Computed values

DFT-PBEsol gives LaYN2 in C2/m, no. 12 (+0.75% shear strain between [010] and [001]) an energy relative to the unstrained cell of 0.264 meV/atom and a shear stress of 0.690 GPa.